r2SCAN+U+rVV10 run on FrTiCl3 [C2/m] finished: electron density-of-states effective mass = 13 mₑ, effective density of states in the conduction band at 300 K = 1.2e+21 cm⁻³, ΔE to next CB (same spin) = 0.03 eV, effective mass of a hole (m*h) = 41 mₑ, density of states effective mass of holes = 20 mₑ, effective density of states at the valence band edge at 300 K = 2.3e+21 cm⁻³